Crystal & Symmetry & Case & Theory & Remark & Result \\
\hline
YPtAg2 & I4/mmm & - & N12 & - & D(E) averaged from about 0.2 eV below to about 0.2 eV above EF 0.317 states/eV per atom; average Fermi velocity 6.289 10⁵ m/s \\
tetragonal RuMoTi₂Sr₄O₁₂ & I4/mmm, #139 & - & r2SCAN & - & effective mass of electrons 0.78 m0 \\
Ta2Si3C5 & Cm & - & PBEsol & - & formation energy per atom 0.1 eV per atom \\
orthorhombic Ca₂PF(010) surface & Pmmn, #59 & 10.6 Å film & TPSS & - & CBM depth below vacuum 1.9 eV \\
H₂P₂ZrO₆ & - & F at the O position in a sheet, 1 in 18 & HISS & doubtful & CBM depth below vacuum 1.0 eV \\
hexagonal Ag₇Pd₂ & P6̄2m, #189 & neutral Pd monovacancy, 27-atom cell & r2SCAN & doubtful: a reported test of magnetic order or of stability may not show what is said of it & mean radial displacement of the defect's first coordination shell (positive outward) -0.209 angstrom; maximum change in position of a host atom 1.376 angstrom \\
TiNi5Si & P4/mmm & Co substituting for Ni (12-fold site), 1 in 20 & MACE-MPA-0 (machine-learned potential) & - & ΔE_sub 0.4 eV \\
rhombohedral BiCsSTe(112̄0) surface & R3m, #160 & 13.0 Å film & r2SCAN+D4 & - & CBM depth below vacuum 2.2 eV \\